DFT results

[PET-OMat-S (machine-learned potential)] HfW4C5 (R-3m): E_form = -0.03 eV per atom